Simulation summary

crystal, symmetry, case, theory, remark, a_iso(²⁷Al) [MHz], b(²⁷Al) = (A_∥ − A_iso)/2 [MHz]
alpha-Al2O3, R-3c, "Ta on Al's site, charge 0, spin 1, about C3 symmetry, nucleus: Al with 6 O at 1.81 to 1.99 Å, 3.25 Å from the atom with the most spin, mean of 3 alike", HSE06 hybrid DFT, the isotropic part lacks core polarization, 9.07, 0.65